First-principles data

## polar orthorhombic ZrO2 (space group Pca2_1) with 3.12% of the cations replaced by In and 3.12% by Ta, zero pressure, one Zr30InTaO64 SQS
r2SCAN+rVV10 results
remark: not checked against measurements
average high-frequency dielectric constant ε_∞: 5.07

## polar orthorhombic (Pca21) Hf0.5Zr0.5O2 with Ba on 3.12% of the cation sites and compensating vacancies on 1.56% of the O sites, stress-free, one quasi-random Zr16Hf15BaO63 cell
r2SCAN meta-GGA results
remark: not checked against measurements
average high-frequency dielectric constant ε_∞: 4.85

## polar orthorhombic (Pca21) ZrO2 with Ni on 3.12% of the cation sites and compensating vacancies on 1.56% of the O sites, zero pressure, one Zr31NiO63 SQS
DFT-LDA results
remark: not checked against measurements
average high-frequency dielectric constant ε_∞: 5.52

## polar orthorhombic (Pca21) Hf0.5Zr0.5O2 with Al on 6.25% of the cation sites and compensating vacancies on 1.56% of the O sites, (111) epitaxial film, -2% biaxial strain, alloy modeled by one Hf15Zr15Al2O63 SQS
r2SCAN+rVV10 results
remark: not checked against measurements; the polar phase is strongly distorted
average high-frequency dielectric constant ε_∞: 4.77

## tetragonal (P42/nmc) HfO2 co-doped with Gd on 12.5% and Ge on 6.25% of the cation sites, with compensating vacancies on 3.12% of the O sites, zero pressure, one Hf26Gd4Ge2O62 SQS
DFT (PBEsol) results
remark: not checked against measurements; the tetragonal cell is distorted, and is tetragonal only on average
average high-frequency dielectric constant ε_∞: 5.02

## Ca-doped tetragonal (P42/nmc) HfO2 with Ca on 6.25% of cation sites and compensating vacancies on 3.12% of O sites, epitaxially strained to the (001) plane of the polar phase at -2% biaxial strain, in its own lowest-energy orientation, single Hf30Ca2O62 SQS
DFT-LDA results
remark: not checked against measurements; the tetragonal cell is distorted, and is tetragonal only on average
average high-frequency dielectric constant ε_∞: 5.06

## Ca-substituted m-phase ZrO2 (P21/c) with a Ca cation fraction of 9.38% and a compensating O-vacancy fraction of 4.69%, zero pressure, one Zr29Ca3O61 SQS
DFT (PBEsol) results
remark: not checked against measurements
average high-frequency dielectric constant ε_∞: 5.05

## t-HfO2 (space group P42/nmc) with uncompensated vacancies on 3.12% of the O sublattice, Hf32O62 cell, energetically most favorable orientation of this phase when held to the polar phase's (111) plane at +2% equibiaxial strain
r2SCAN+rVV10 results
remark: not checked against measurements; the tetragonal cell is distorted, and is tetragonal only on average
average high-frequency dielectric constant ε_∞: 5.06

## noncentrosymmetric orthorhombic Pca2₁ polymorph of HfO2, fully relaxed cell
DFT-LDA results
remark: not checked against measurements
average high-frequency dielectric constant ε_∞: 5.16

## monoclinic (P21/c) ZrO2 with La on 3.12% of the cation sites and Cl on 1.56% of the anion sites, stress-free, one quasi-random Zr31LaO63Cl cell
DFT-LDA results
remark: not checked against measurements
average high-frequency dielectric constant ε_∞: 5.34

## Ba-doped tetragonal (P42/nmc) ZrO2 with Ba on 3.12% of cation sites and compensating vacancies on 1.56% of O sites, epitaxially strained to the (111) plane of the polar phase at +3% biaxial strain, in its own lowest-energy orientation, single Zr31BaO63 SQS
r2SCAN+rVV10 results
remark: not checked against measurements; the tetragonal cell is distorted, and is tetragonal only on average
average high-frequency dielectric constant ε_∞: 4.98

## tetragonal (P42/nmc) ZrO2 with Zn on 6.25% of the cation sites and compensating vacancies on 3.12% of the O sites, stress-free, one quasi-random Zr30Zn2O62 cell
r2SCAN meta-GGA results
remark: not checked against measurements
average high-frequency dielectric constant ε_∞: 4.97